Relaxed structures from a DFT study of C on B's site next to Si on B's site in BN (P63/mmc); at the measured lattice

They can include metastable forms, forms that only their symmetry keeps from distorting, and reference structures, such as a clean host or a free molecule. Many lattices were held, and may come from another functional. Learned potentials proposed many of the starting structures, and made any amorphous part.

A supercell with the defect (46 B, 1 C, 48 N and 1 Si atoms), relaxed in r2SCAN:
96
Lattice="7.512 0 6.661 -7.512 0 6.661 0 -8.6741 -6.661" pbc="T T T"
B 0.017 -7.241 -4.975
N 1.261 -7.959 -4.924
B -3.764 -7.954 -1.924
B -1.264 -7.942 -1.766
N -2.515 -7.221 -1.808
B 1.242 -7.941 -1.653
N -0.011 -7.218 -1.676
B -2.515 -5.778 -1.711
B -0.008 -5.772 -1.662
B 2.496 -5.771 -1.656
N -1.261 -5.051 -1.661
N 1.245 -5.046 -1.657
N -0.006 -2.88 -1.674
B 3.747 -7.943 -1.638
N 2.495 -7.217 -1.636
B -1.26 -3.604 -1.647
N 3.772 -7.95 1.585
N 6.27 -7.955 1.644
B 2.534 -7.22 1.626
B 5.025 -7.23 1.62
B -2.494 -2.896 1.646
N -2.502 -1.452 1.6
N -1.227 -8.029 1.726
N 1.277 -7.951 1.651
B 0.023 -7.257 1.687
N 0.003 -5.817 1.699
N 2.525 -5.778 1.666
N 5.024 -5.781 1.656
B -3.744 -5.061 1.736
B -1.238 -5.068 1.72
B 1.257 -5.084 1.713
B 6.283 -5.08 1.699
B -6.254 -5.049 1.718
B 3.779 -5.045 1.686
N -3.746 -3.617 1.66
N -1.247 -3.627 1.686
B 0.002 -2.905 1.739
B -1.254 -0.73 1.66
N -3.754 -7.871 1.778
B -5.005 -7.2 1.787
B -2.51 -7.228 1.78
N -5.009 -5.756 1.771
N -2.48 -5.788 1.769
N 1.243 -3.651 1.782
N 3.786 -3.592 1.757
B 2.484 -2.911 1.82
N -0.019 -1.459 1.752
B 1.236 -0.747 1.805
N 2.441 -1.5 1.852
N -3.764 -0.71 4.501
B -5.002 -1.427 4.756
B -2.527 -1.427 4.759
B 1.247 -7.942 4.898
N 2.499 -7.222 4.855
B -3.764 -3.6 4.898
N -5.013 -2.875 4.863
N -2.514 -2.876 4.859
N -1.266 -0.712 4.871
B -1.259 -7.941 5.013
N -2.511 -7.217 5.022
N -0.006 -7.218 4.979
B -2.513 -5.771 5.003
B -0.009 -5.772 5
B 2.497 -5.779 4.954
N 1.246 -5.052 5.006
N 3.748 -5.052 4.979
N -3.764 -5.046 4.984
N -1.261 -5.046 5.003
B -6.263 -3.598 4.96
B -1.266 -3.598 4.954
B 1.243 -3.605 5.015
B 3.747 -3.606 5.019
N -0.01 -2.88 4.991
N 2.496 -2.882 5.033
N 5.001 -2.881 5.024
B -0.015 -1.433 4.96
B 2.495 -1.435 5.024
B 4.999 -1.433 5.032
N 1.24 -0.712 5.017
N 3.748 -0.713 5.044
N 6.256 -0.712 5.018
Si -3.771 -0.743 7.61
N 1.259 -3.598 8.346
B 2.519 -2.89 8.309
N 2.508 -1.446 8.267
B 1.283 -0.707 8.322
B 3.767 -0.723 8.263
N 0.017 -5.79 8.353
N -1.217 -3.633 8.417
B -2.442 -2.906 8.448
B 0.013 -2.896 8.387
N 0.005 -1.42 8.403
N -2.331 -1.441 8.467
C -1.199 -0.752 8.454
N 1.249 -0.712 11.524
B -0.002 -1.433 11.63

A supercell with the defect (46 B, 1 C, 48 N and 1 Si atoms), relaxed in HSE06:
96
Lattice="7.512 0 6.661 -7.512 0 6.661 0 -8.6741 -6.661" pbc="T T T"
B 0.017 -7.24 -4.976
N 1.261 -7.958 -4.932
B -3.764 -7.955 -1.913
B -1.264 -7.943 -1.76
N -2.515 -7.222 -1.799
B 1.242 -7.942 -1.657
N -0.01 -7.219 -1.678
B -2.514 -5.779 -1.71
B -0.008 -5.772 -1.665
B 2.496 -5.772 -1.66
N -1.261 -5.052 -1.665
N 1.245 -5.047 -1.661
B -1.26 -3.605 -1.651
N -0.006 -2.881 -1.675
B 3.747 -7.944 -1.643
N 2.495 -7.218 -1.641
N 3.771 -7.949 1.601
B 2.534 -7.219 1.635
B 5.024 -7.229 1.63
N -2.503 -1.452 1.616
N -1.227 -8.032 1.72
N 6.27 -7.954 1.651
N 1.277 -7.95 1.656
B 0.023 -7.257 1.686
N 0.002 -5.817 1.697
N 2.525 -5.777 1.669
N 5.024 -5.78 1.659
B -3.744 -5.06 1.734
B -1.238 -5.068 1.718
B 1.256 -5.084 1.711
B 6.283 -5.08 1.697
B -6.255 -5.047 1.716
B 3.78 -5.044 1.686
N -3.747 -3.616 1.668
N -1.247 -3.627 1.69
N 3.787 -3.59 1.748
B -2.495 -2.895 1.656
B 0.001 -2.904 1.737
N -0.02 -1.459 1.75
B -1.254 -0.729 1.668
N -3.754 -7.869 1.766
B -5.005 -7.199 1.776
B -2.51 -7.228 1.771
N -5.009 -5.755 1.764
N -2.48 -5.787 1.763
N 1.243 -3.65 1.773
B 2.484 -2.911 1.807
N 2.439 -1.501 1.836
B 1.235 -0.746 1.794
N -3.765 -0.71 4.513
B -5.001 -1.428 4.77
B -2.529 -1.427 4.775
B 1.247 -7.943 4.903
N 2.499 -7.223 4.862
B -3.764 -3.6 4.907
N -5.013 -2.876 4.874
N -2.514 -2.876 4.872
N -1.266 -0.713 4.88
B -1.259 -7.941 5.01
N -2.511 -7.218 5.017
N -0.006 -7.219 4.978
B -2.513 -5.772 5.001
B -0.008 -5.772 4.996
B 2.497 -5.779 4.953
N 1.246 -5.053 5.001
N 3.748 -5.053 4.977
N -3.763 -5.047 4.984
N -1.26 -5.047 5
B -6.262 -3.599 4.961
B -1.265 -3.599 4.956
B 1.243 -3.605 5.009
B 3.747 -3.606 5.013
N -0.01 -2.881 4.989
N 2.496 -2.883 5.026
N 5.001 -2.882 5.019
B -0.015 -1.434 4.96
B 2.495 -1.435 5.017
B 4.999 -1.434 5.027
N 1.24 -0.713 5.013
N 3.748 -0.714 5.039
N 6.256 -0.713 5.014
Si -3.769 -0.742 7.598
B 2.519 -2.889 8.318
N 2.507 -1.445 8.283
B 1.283 -0.706 8.33
B 3.767 -0.722 8.282
N 0.017 -5.789 8.352
N -1.217 -3.632 8.41
N 1.259 -3.596 8.35
B -2.44 -2.904 8.44
B 0.013 -2.895 8.387
N 0.002 -1.418 8.402
C -1.199 -0.751 8.443
N -2.325 -1.44 8.46
N 1.25 -0.713 11.533
B -0.002 -1.434 11.631

A supercell with the defect (46 B, 1 C, 48 N and 1 Si atoms), relaxed in PBEsol:
96
Lattice="7.512 0 6.661 -7.512 0 6.661 0 -8.6741 -6.661" pbc="T T T"
B 0.018 -7.241 -4.976
N 1.263 -7.96 -4.937
B -3.766 -7.951 -1.94
B -1.265 -7.94 -1.774
N -2.516 -7.22 -1.819
B 1.241 -7.94 -1.655
N -0.012 -7.217 -1.681
B -2.516 -5.777 -1.718
B -0.009 -5.77 -1.665
B 2.495 -5.77 -1.658
N -1.262 -5.05 -1.663
N 1.244 -5.045 -1.659
N -0.007 -2.879 -1.675
B 3.746 -7.941 -1.636
N 2.494 -7.216 -1.636
B -1.261 -3.603 -1.647
N 3.772 -7.951 1.587
N 6.271 -7.956 1.647
B 2.534 -7.221 1.629
B 5.025 -7.23 1.621
N -2.501 -1.454 1.61
N -1.226 -8.029 1.719
N 1.278 -7.951 1.655
N -3.752 -7.876 1.725
B 0.022 -7.258 1.69
N 0.004 -5.818 1.708
N 2.526 -5.779 1.672
N 5.024 -5.781 1.657
B -3.742 -5.064 1.747
B -1.237 -5.069 1.736
B 1.257 -5.085 1.726
B 6.283 -5.08 1.706
B -6.253 -5.049 1.728
B 3.78 -5.045 1.69
N -3.745 -3.619 1.672
N -1.246 -3.628 1.705
B -2.493 -2.898 1.66
B -1.252 -0.73 1.67
B -5.003 -7.204 1.767
B -2.505 -7.234 1.764
N -5.007 -5.759 1.777
N -2.479 -5.791 1.78
N 1.244 -3.652 1.802
N 3.787 -3.592 1.758
B 0.003 -2.905 1.759
B 2.486 -2.913 1.828
N -0.017 -1.459 1.767
N 2.444 -1.5 1.841
B 1.239 -0.745 1.802
N -3.766 -0.708 4.493
N 2.498 -7.22 4.843
B -5.004 -1.426 4.751
B -2.529 -1.425 4.756
B 1.245 -7.94 4.89
B 2.496 -5.777 4.947
B -3.765 -3.599 4.894
N -5.014 -2.874 4.86
N -2.515 -2.874 4.855
N -1.267 -0.711 4.865
B -1.26 -7.94 5.013
N -2.512 -7.216 5.022
N -0.006 -7.217 4.975
B -2.514 -5.77 5.002
B -0.01 -5.77 4.997
N 1.245 -5.051 5.003
N 3.747 -5.051 4.974
N -3.765 -5.045 4.981
N -1.262 -5.045 5.001
B -6.264 -3.597 4.957
B -1.267 -3.597 4.951
B 1.242 -3.603 5.014
B 3.746 -3.604 5.019
N -0.011 -2.879 4.989
N 2.495 -2.881 5.034
N 5 -2.88 5.027
B -0.016 -1.432 4.956
B 2.494 -1.434 5.026
B 4.998 -1.433 5.036
N 1.239 -0.711 5.015
N 3.747 -0.712 5.047
N 6.255 -0.711 5.019
Si -3.768 -0.763 7.569
B 2.521 -2.892 8.32
N 2.51 -1.448 8.275
B 1.283 -0.709 8.329
B 3.768 -0.724 8.271
N 0.018 -5.79 8.359
N -1.217 -3.632 8.428
N 1.261 -3.599 8.359
B -2.444 -2.903 8.448
B 0.014 -2.894 8.399
N 0.005 -1.42 8.412
N -2.332 -1.441 8.455
C -1.199 -0.75 8.454
N 1.249 -0.711 11.519
B -0.003 -1.432 11.628

A supercell with the defect (46 B, 1 C, 48 N and 1 Si atoms), relaxed in RPBE:
96
Lattice="7.512 0 6.661 -7.512 0 6.661 0 -8.6741 -6.661" pbc="T T T"
N 1.263 -7.963 -4.954
B 0.018 -7.243 -4.991
B -3.765 -7.949 -1.937
B -1.265 -7.938 -1.757
N -2.516 -7.217 -1.806
N -0.012 -7.214 -1.666
B -2.515 -5.775 -1.699
B 1.241 -7.937 -1.647
B 3.746 -7.939 -1.64
N 2.494 -7.214 -1.637
B -0.009 -5.768 -1.646
B 2.495 -5.768 -1.648
N -1.262 -5.048 -1.641
N 1.245 -5.042 -1.639
B -1.26 -3.601 -1.627
N -0.006 -2.876 -1.649
N 1.278 -7.953 1.638
N 3.773 -7.952 1.567
N 6.271 -7.957 1.632
B 2.534 -7.222 1.613
B 5.025 -7.231 1.606
N 5.024 -5.782 1.646
B -2.493 -2.899 1.642
N -2.5 -1.455 1.588
N -1.226 -8.029 1.697
N -3.752 -7.88 1.674
B 0.023 -7.259 1.672
B -5.002 -7.208 1.734
B -2.507 -7.237 1.729
N 0.004 -5.819 1.693
N 2.526 -5.78 1.66
B -6.252 -5.052 1.714
B -3.742 -5.066 1.727
B -1.238 -5.072 1.719
B 1.257 -5.086 1.716
B 6.284 -5.082 1.696
B 3.78 -5.047 1.682
N -3.745 -3.621 1.655
N -1.246 -3.63 1.691
B -1.252 -0.732 1.654
N -5.006 -5.762 1.758
N -2.48 -5.794 1.758
N 1.244 -3.653 1.799
N 3.786 -3.594 1.76
B 0.003 -2.907 1.75
B 2.485 -2.913 1.834
N -0.017 -1.461 1.758
B 1.239 -0.748 1.799
N 2.447 -1.499 1.864
N -3.765 -0.704 4.481
B -5 -1.422 4.771
B -2.531 -1.421 4.773
B 1.246 -7.938 4.905
N 2.499 -7.218 4.856
B -3.765 -3.596 4.913
N -5.013 -2.871 4.882
N -2.515 -2.871 4.876
N -1.268 -0.708 4.888
B -1.26 -7.937 5.017
N -2.512 -7.214 5.019
N -0.006 -7.214 4.987
B -2.514 -5.768 5.01
B -0.01 -5.768 5.014
B 2.496 -5.775 4.965
N -3.764 -5.043 4.995
N -1.262 -5.042 5.019
N 1.245 -5.049 5.025
N 3.747 -5.049 4.993
B -6.263 -3.594 4.981
B -1.268 -3.594 4.974
B 1.241 -3.601 5.036
B 3.746 -3.602 5.032
N -0.012 -2.876 5.016
N 2.494 -2.879 5.047
N 5 -2.878 5.037
B -0.017 -1.43 4.978
B 2.494 -1.431 5.03
B 4.999 -1.43 5.039
N 1.238 -0.709 5.027
N 3.747 -0.709 5.041
N 6.256 -0.709 5.026
Si -3.778 -0.787 7.551
N 0.018 -5.792 8.345
N 1.261 -3.601 8.348
B 2.521 -2.894 8.304
N 2.51 -1.45 8.256
B 1.284 -0.711 8.312
B 3.769 -0.725 8.25
N -1.217 -3.635 8.423
B -2.443 -2.906 8.448
B 0.015 -2.897 8.39
N 0.007 -1.424 8.4
C -1.2 -0.752 8.437
N -2.336 -1.442 8.454
N 1.25 -0.709 11.54
B -0.001 -1.43 11.647
